formula  space group  case  theory  remark  N↑ − N↓ summed over all Hf atoms [electrons]  N↑ − N↓ summed over all O atoms [electrons]  N↑ − N↓ summed over all Si atoms [electrons]  N↑ − N↓ summed over all Zr atoms [electrons]
polar orthorhombic HfO2  Pca21, orthorhombic  Zr substitutional on Hf next to a Si substitutional on Hf (ZrHf–SiHf), defect charge -1, electron spin 1/2, point symmetry ~C1  PBEsol on HSE06 geometries  the electron may be partly the host's own  0.07  0.36  0.55  0.01